Calculated properties

Calculations on tungsten molybdenum boride (WMoB) [P3m1] with LDA yield a cell volume per atom of 12.4 Å3/atom.